Calculated properties

At the r2SCAN level, Ti5TaN6 [C2/m] shows an a-axis length of 5.221 Å, a unit cell dimension b of 9.050 Å, a lattice constant c of 5.222 Å, a density of 7.200 g/cm^3, a nearest-neighbor distance averaged over all atoms of 2.112 Å and a β (conventional cell) of 109.5 deg.